{"compound": "Y3Mg3PdCuAg", "space_group": "P-6", "method": "DFT (r2SCAN)", "ρλ along the worst axis [×10⁻¹⁶ Ω m²]": 24.0}